First-principles data

HSE run on diamond cubic Si [Fd-3m], interstitial Ti, charge +2, spin 1, about C3v symmetry, nucleus: Ti with 10 Si at 2.48 to 2.81 Å, part of the defect and with the most spin finished: atomic spin population (Voronoi partitioning) = 1.301 electrons, local s-channel spin population (PAW-sphere projection) = 0.012 electrons, PAW-sphere p spin population of the atom = 0.014 electrons, d-projected spin magnetization within the atom's PAW sphere = 1.114 electrons